[HISS+SOC] monoclinic In₃Al₃As₄Sb₂ (No. 8): calculated VBM–CBM gap = 0.9 eV
[HSE06 hybrid DFT] orthorhombic LaNdIn₂O₂ (No. 74): magnetic moment per atom = 0.5 Bohr magnetons per atom